Simulation summary

At the rev-vdW-DF2 level, the bond-breaking step MoOCl4* → MoCl4* + O* on chlorine-precovered molybdenum (110), 8.0 Cl nm⁻² (1.12 nm² surface supercell) (remark: this method missed its lab check on clean surfaces' barriers; the layer rearranges into a higher form than its reference, and a lower one may exist; an adsorbed state may be short-lived) shows an activation energy (E_a) relative to the adsorbed reactant state of 0.46 eV.
At the r²SCAN+rVV10 level, a single W adatom on two layers of pseudomorphic Ta on W(110) (remark: the added element's arrangement is assumed) shows a d(ad–Ta), shortest, most stable site of 2.50 angstrom, an adatom height at the lowest-energy site, relative to the outermost atom of the clean surface of 1.76 angstrom, a Bader charge at the lowest-energy site of -0.59 e and an abs(μ_spin) on the adatom (Hirshfeld, lowest site) of 0.00 μ_B.
At the rev-vdW-DF2 level, SiH2Cl on Rh(111) (remark: this method missed its lab check; some starts fell apart, so it may be short-lived) shows a ΔE_form with SiH4, HCl and H2 gases as the energy reference of -2.27 eV.
According to PBE0-D3(BJ)//ωB97X-D3(BJ), the reactant complex of the gas-phase reaction MoCl5 + cyclo[NHSiH2NHSiH2] → Mo(cyclo[NSiH2NHSiH2])Cl4 + HCl (doublet; second reactant: a molecular model of a silazane ring of two Si; surface modeled: silicon nitride) (remark: not checked against measurements; a structure keeps a stray imaginary mode) has a 298 K enthalpy referenced to the isolated reactants of -91.7 kJ mol⁻¹.